First-principles data

- clean (0001) facet of Ru, reaction Hf(MeCp)2Me2 → C14H19Hf* + H* (by C-H scission; Hf(MeCp)2Me2 = dimethylbis(methylcyclopentadienyl)hafnium) at a full inhibitor layer of butanethiol (bound by BuSH → C4H9S* + ½ H2; 5.7 per nm²), less one molecule per cell,, 1.57 nm² cell, gas at 10 Pa: transition-state theory on r²SCAN+rVV10 (remark: not checked against measurements; assumes that the H is carried off; with estimated vibrations) lg(r_net / s⁻¹) per site, competing pathways excluded, T = 150 °C -15.2, lg(r_net / s⁻¹) per site, competing pathways excluded, T = 250 °C -12.9, lg(r_net / s⁻¹) per site, competing pathways excluded, T = 350 °C -11.3
- clean (111) facet of Cu, reaction [C5H7O2]* + Ru(tmm)(CO)3 → [C5H7O2]Ru(tmm)(CO)2* + CO (Ru(tmm)(CO)3 = tricarbonyl(trimethylenemethane)ruthenium) at a full inhibitor layer of acetylacetone (enol) (bound by Hacac → C5H7O2* + ½ H2; 2.7 per nm²), 1.48 nm² cell, gas at 10 Pa: transition-state theory on r²SCAN+rVV10 (remark: not checked against measurements; from a constrained structure, not a true saddle; the final products' energy is unknown; with estimated vibrations) lg(r_net / s⁻¹) per site, competing pathways excluded, T = 150 °C -21.9, lg(r_net / s⁻¹) per site, competing pathways excluded, T = 250 °C -17.9, lg(r_net / s⁻¹) per site, competing pathways excluded, T = 350 °C -15.2